DFT results

We ran harmonic transition-state theory on RPBE//rev-vdW-DF2 on NH$_3$* + I* → NH$_2$* + HI* on CoAl(110) (Al/Co termination) and found that its log10 of the site-normalized forward rate constant in s⁻¹ at unit coverages, 200 °C is -8.3, its log10 of the site-normalized forward rate constant in s⁻¹ at unit coverages, 300 °C is -4.7, its log10 of the site-normalized forward rate constant in s⁻¹ at unit coverages, 400 °C is -2.2 and its log10 of the reverse rate coefficient in s⁻¹ per surface site at 300 °C, for unit coverages of the reacting species is 10.9.

We ran r2SCAN+rVV10//rev-vdW-DF2 on BCl$_3$* → BCl$_2$* + Cl* on Rh(211) (remark: not checked against measurements; the slab's lower magnetic state isn't used) and found that its energy of reaction with all species adsorbed separately is -1.05 eV.

We ran HSE06 on r2SCAN geometries (VASP) on a substitutional tellurium atom occupying the silicon site at the (0001) stacking fault of type I3 (T2) in Si (elemental silicon) (No. 194) (charge q = 0, vs. the same site in the bulk crystal) (remark: not checked against measurements) and found that its site energy at 1.2 Å from the fault center (hexagonal stacking) is 0.090 eV and its site energy ΔE in a cubic (ABC) stacking environment, 2.0 Å from the central plane of the planar defect is -0.022 eV.

We ran transition-state theory on rev-vdW-DF2//r2SCAN+rVV10 on the reaction RuO4 → RuO4 (which only trades O with the surface, and is left with no bond to it) on native oxide of tungsten, modeled as amorphous WO$_3$ with 4.1 OH per nm² (A = 1.46 nm², P = 10 Pa) (remark: this method missed its lab check on sticking probabilities; one patch of a glass that a learned potential made; the saddle covers only part of the step; the saddle may be that of another motion) and found that its Arrhenius E$_a$ of the reaction from the adsorbed state at 250 °C is 1.09 eV, its log10 of the forward rate constant from the adsorbed state (s⁻¹) at 250 °C is 1.1 and its lg(r$_f$ / s⁻¹) per site, reverse reaction excluded, T = 250 °C is -6.7.

We ran a collision-limit estimate on r2SCAN-D4//PBE0-D3(BJ) with Lindemann falloff on the gas-phase reaction OCHNCO → HCO + NCO (remark: not checked against measurements) and found that its log10 of the upper-bound rate coefficient in s⁻¹ (300 °C, 100 Pa N$_2$ buffer gas) is -18.7.

We ran LAK + Boltzmann transport with a constant mean free path on HgSnSr (No. 186) (r2SCAN-relaxed structure) (remark: the same calculation in r2SCAN missed its lab check; its Fermi surface is small, so slight doping could change this greatly) and found that its low-field ordinary Hall constant at 295 K for a field applied along the a direction (positive if hole-like) is -18.4 ×10⁻¹⁰ m³/C, its low-field ordinary Hall coefficient R$_H$ at 295 K for B ∥ c is -180 ×10⁻¹⁰ m³/C and its orientation-averaged normal Hall coefficient at 295 K (low field, negative for n-type conduction) is -72.3 ×10⁻¹⁰ m³/C.

When an O atom (neighbours Ga at 1.93 Å (which has 4 O), Zn at 1.94 Å (3 O), Zn at 2.00 Å (4 O), Zn at 2.16 Å (4 O); 2.61 Å from the defect) at an O vacancy (charge +2; the missing O was bonded to 2 In and 2 Zn; nearest metals Zn at 2.3 Å, In at 2.5 Å, Zn at 2.6 Å, In at 3.1 Å and In at 3.3 Å) in amorphous mixed oxide of indium, gallium and zinc in the atomic proportions 4:2:3 is calculated with DFT (r2SCAN) (remark: not checked against measurements; a learned potential made the glass; without the cell's charged background, about 0.2 eV higher per unit of positive charge; with the core hole its sign may differ), the O 1s XPS binding energy shift (initial-state approximation) referenced to the mean of all O sites in the defect-free film is 0.63 eV and the initial-state contribution to the O 1s binding energy shift, referenced to the same atom with no defect present is 0.50 eV.

We ran optB88-vdW on rev-vdW-DF2 geometries on an ordered monolayer of the carboxylic acid C11H5F17O2 (R-COOH → RCOO* + H*, R = 1H,1H,2H,2H-perfluorodecyl, H* on a surface anion) on pristine anatase TiO$_2$(101) (grafting density 3.45 molecules/nm², 2 per simulation cell) (remark: this kind of calculation missed its lab check; such changes were mostly too negative) and found that its work function shift relative to the uncoated surface, from the vacuum potential step in the absence of band bending is 0.55 eV.

When substitutional Mg at the Ti site 4.7 Å below the Si-terminated C54-TiSi$_2$(111) surface (a < b < c setting) is calculated with r2SCAN+rVV10 on rescaled rev-vdW-DF2 geometries (remark: the same calculation in rev-vdW-DF2 missed its lab check on pure metals; the clean surface is partly reconstructed), the E$_f$(Mg_Ti) with respect to solid Mg and Ti is 2.96 eV.

We ran DFT (r2SCAN) on an In atom (bonded to 5 O; 2.57 Å from the defect) at interstitial H (charge +1; as a hydroxyl; nearest metals Zn at 2.3 Å, In at 2.6 Å, In at 2.7 Å, In at 2.8 Å and In at 2.9 Å) in amorphous mixed oxide of indium, gallium and zinc in the atomic proportions 5:1:3 (remark: such values missed their lab check, which had only other elements; a learned potential made the glass) and found that its QCC C_Q for In-115 is -79 MHz and its quadrupolar asymmetry parameter η$_Q$ is 0.88.

We ran RPBE-D3//r2SCAN+rVV10 on H$_2$O on an a-SiO$_2$ slab with a surface density of 4.1 F per nm² (0.69 intact molecules per nm²) (remark: not checked against measurements; one small patch, and a learned potential made the glass; the surface is metastable, as it has a lower form) and found that its adsorption energy (negative if bound) is -0.30 eV.

When a pair of neutral Tc and Os atoms in vacuum (spin-polarized (unrestricted), lowest state found) is calculated with scalar-relativistic r2SCAN, the number of unpaired electrons (n$_α$ − n$_β$) at r = 1 Å is 3, the number of unpaired electrons (n$_α$ − n$_β$) at r = 1.1 Å is 3, the number of unpaired electrons (n$_α$ − n$_β$) at r = 1.2 Å is 3, the number of unpaired electrons (n$_α$ − n$_β$) at r = 1.3 Å is 3, the number of unpaired electrons (n$_α$ − n$_β$) at r = 1.4 Å is 3 and the number of unpaired electrons (n$_α$ − n$_β$) at r = 1.5 Å is 3.

When an O atom (bonded to 2 In and 2 Zn at 1.94 to 2.18 Å) (the higher in coupling of 2 such) in amorphous In-Zn oxide (In:Zn = 1:1) (defect-free, quenched sample 2) is calculated with r2SCAN with semicore states (remark: such values missed their lab check; a learned potential made the glass), the ¹⁷O QCC (C_Q) is 2.74 MHz.

We ran CCSD(T)//ωB97X-D3(BJ) on the formation of the CaCl⁺/Cl⁻ ion pair in electron collisions with free CaCl$_2$ molecules (remark: not checked against measurements) and found that its thermochemical reaction threshold ΔE(0 K) is 7.46 eV.

We ran hybrid DFT (HSE06) on a Co interstitial ($\mathrm{Co_{i}}$) in wurtzite cadmium monosulfide (remark: a lower state may be missing; less sure for a partly filled d or f shell; this method missed its lab check) and found that its trap level E$_t$ − E$_v$ (2+/+) is 0.99 eV and its trap depth E$_c$ − E$_t$ (2+/+) is 1.24 eV.

When a free-standing (110) film of 8 cation layers cut from monoclinic (P21/c) HfO2 (bare) is calculated with r2SCAN+rVV10 (remark: not checked against measurements), the cation Bader charge averaged over cation layer 1 on both sides (layer 1 = outermost) is 2.58 e, the cation Bader charge averaged over cation layer 2 on both sides (layer 1 = outermost) is 2.63 e, the cation Bader charge averaged over cation layer 3 on both sides (layer 1 = outermost) is 2.65 e and the cation Bader charge averaged over cation layer 4 on both sides (layer 1 = outermost) is 2.65 e.

When a pair of neutral Kr and Au atoms in vacuum (ΔE = E$_{pair}$ − ΣE_atom, lowest electronic state identified) is calculated with scalar-relativistic ωB97M-V (remark: not checked against measurements), the pair interaction energy at an interatomic distance of 2.4 Å is 0.641 eV, the pair interaction energy at an interatomic distance of 2.6 Å is 0.278 eV, the pair interaction energy at an interatomic distance of 2.8 Å is 0.105 eV and the pair interaction energy at an interatomic distance of 3 Å is 0.021 eV.

When an In atom (with a share of the trapped electrons; neighbours O at 2.21, 2.21, 2.26, 2.30 and 2.37 Å; nearest metal In at 3.22 Å; 1.79 Å from the defect) at an O vacancy (charge 0; the missing O was bonded to 3 In; nearest metals In at 1.7 Å, In at 1.8 Å, In at 2.8 Å, In at 3.3 Å and In at 3.7 Å) in amorphous In-Zn mixed oxide with a molar In-to-Zn ratio of 2:1 is calculated with LAK ΔSCF on r2SCAN geometries (remark: not checked against measurements; a learned potential made the glass), the ΔE$_B$(In 3d) with respect to the pristine-film In average is 0.02 eV.

When the dissociation of TaClBr$_4$ into TaClBr$_3$ and Br in the gas phase is calculated with B2GP-PLYP-D3(BJ)//ωB97X-D3(BJ) (remark: not checked against measurements), the ΔE$_{diss}$(0 K) is 3.06 eV.

When the gas-phase dissociative ionization e⁻ + SeMe(NHMe) → SeMe + NHMe⁺ (rearranged) + 2 e⁻ is calculated with PBE0-D3(BJ)//ωB97X-D3(BJ) (remark: not checked against measurements), the thermochemical reaction threshold ΔE(0 K) is 8.25 eV.

When β-PdZn (No. 123) ((001)-oriented single crystal, current direction [100], completely diffuse boundary scattering at the surfaces) is calculated with r2SCAN + a Boltzmann size-effect model (remark: not checked against measurements; its bulk resistivity comes from a calculation that missed its lab check), the resistivity of a 5 nm wide square wire at 295 K is 46.9 uOhm cm, the resistivity of a 10 nm wide square wire at 295 K is 26.1 uOhm cm and the resistivity of a 20 nm wide square wire at 295 K is 15.4 uOhm cm.

When the antipolar Pbca phase of ZrO$_2$ with 12.5% cation-site Al and 6.25% anion-site F substitution (0 GPa, Zr$_{28}$Al$_4$O$_{60}$F$_4$ quasirandom supercell, single configuration) is calculated with HSE06 on r2SCAN+rVV10 geometries (remark: not checked against measurements; the polar phase is strongly distorted; a more distorted form of the stress-free polar phase is lower), the highest occupied state relative to that of the ferroelectric Pca2_1 phase (anion alignment) is 0.11 eV and the CBO with respect to the polar Pca21 phase, aligned at the anions is -0.25 eV.

We ran r2SCAN with half a core hole on an O atom (neighbours In at 2.05 Å (which has 5 O), In at 2.08 Å (5 O), In at 2.20 Å (6 O); 2.98 Å from the defect) at an O vacancy (charge +2; the missing O was bonded to 1 In, 1 Ga and 2 Zn; nearest metals Zn at 2.0 Å, Zn at 2.3 Å, In at 2.6 Å, Ga at 2.6 Å and In at 3.3 Å) in amorphous mixed oxide of indium, gallium and zinc in the atomic proportions 3:1:2 (remark: such values missed their lab check; a learned potential made the glass) and found that its shift in the O K-edge absorption threshold with respect to the same atom without the defect is -0.49 eV and its O K-edge XANES centroid shift (same atom, with defect minus without) is -0.02 eV.

We ran RPBE//rev-vdW-DF2 on the HCOO adsorbate on Mo(110) (remark: the same calculation in rev-vdW-DF2 missed its lab check) and found that its formation energy (gas-phase references: H$_2$O, CH$_4$, H$_2$) is 0.98 eV.

We ran HSE06 on r2SCAN geometries on GaAs:Mg (F-43m, [Mg] = 1.4×10²¹ cm⁻³, 6.25% of the Ga sublattice) (neutral dopants on a regular lattice, r2SCAN cell of the dopant-free crystal, SOC off) (remark: not checked against measurements) and found that its depth of the Fermi level below the VBM is 0.324 eV and its depth of the Fermi level below the CBM is 1.691 eV.

We ran r2SCAN + T-matrix and Boltzmann transport on a Ni interstitial ($\mathrm{Ni_{i}}$) in MgO (magnesium monoxide) (defect conc. 1E20/cm³, charge 0) (remark: this method missed its lab check; rough, as an atom is too loosely held to be harmonic) and found that its mean defect-induced phonon scattering rate at 2 THz is 61 ns⁻¹, its mean defect-induced phonon scattering rate at 3 THz is 250 ns⁻¹, its mean defect-induced phonon scattering rate at 4 THz is 360 ns⁻¹, its mean defect-induced phonon scattering rate at 6 THz is 240 ns⁻¹, its mean defect-induced phonon scattering rate at 8 THz is 220 ns⁻¹ and its mean defect-induced phonon scattering rate at 12 THz is 270 ns⁻¹.

When the gas-phase reaction Se(NMe2)2 + H2O → Se(NMe2)(OH) + HNMe2 is calculated with transition-state theory on PBE0-D3(BJ)//ωB97M-V (remark: not checked against measurements; the barrier from the reactants' complex may be much higher), the log10 of the rate per molecule in s⁻¹ at a co-reactant partial pressure of 100 Pa and 200 °C is -11.9, the log10 of the rate per molecule in s⁻¹ at a co-reactant partial pressure of 100 Pa and 300 °C is -9.3 and the log10 of the rate per molecule in s⁻¹ at a co-reactant partial pressure of 100 Pa and 400 °C is -7.4.

When GaN:In (33.3 cat%), layered hexagonal structure with the layers fixed flat (lattice-matched in plane to wurtzite (0001), biaxially strained by 0%, one SQS supercell (Ga$_{32}$In$_{16}$N$_{48}$)) is calculated with HSE06 on r2SCAN+rVV10 geometries (remark: not checked against measurements), the energy relative to the wurtzite film is 520.0 meV per formula unit.

When the Al$_3$Sc(111)/N-terminated TiN(111) coincidence interface with an interstitial O atom (1 solute per 0.87 nm², 1:4 surface unit cell match, twist angle 0°, TiN strain -3.4% and -3.4%) is calculated with DFT (r2SCAN) (remark: not checked against measurements; an idealized interface, with no sites tried inside the TiN; the fracture surfaces are metastable; the conductor would break within itself first), the free-surface segregation energy (interstitial, bulk Al$_3$Sc reference, solute on the TiN fracture face, negative = binding) is 2.78 eV.

When O on C's site in 4H-SiC (P63mc) (on the hexagonal site of C, net spin 0 μB at charge +2 and 1 μB at charge +1) is calculated with DFT (r2SCAN) (remark: such values missed their lab check), the emission FWHM at 0 K for hole capture in charge state +1 is 0.37 eV.

We ran B3LYP-D4/C-PCM with no outer waters on the aqueous [Ge(C$_6$H$_4$O$_2$)$_2$(H$_2$O)$_2$] complex (octahedral, singlet, ligand bound by 4 phenolic O; ligand, in any protonation state: catecholate) and found that its length of the O–H bond to the most positive H atom is 0.974 Å, its zero-point vibrational energy is 594.5 kJ mol⁻¹ and its coordination number of Ge is 6.

We ran scalar-relativistic r2SCAN on an isolated pair of neutral Te and Hf atoms (lowest electronic state found, positive if the Hf end is positive) and found that its net electric dipole at a pair distance of 0.4 Å is 2.47 D, its net electric dipole at a pair distance of 0.45 Å is 3.10 D, its net electric dipole at a pair distance of 0.5 Å is 4.32 D, its net electric dipole at a pair distance of 0.6 Å is 6.03 D, its net electric dipole at a pair distance of 0.7 Å is 5.29 D and its net electric dipole at a pair distance of 0.8 Å is 4.62 D.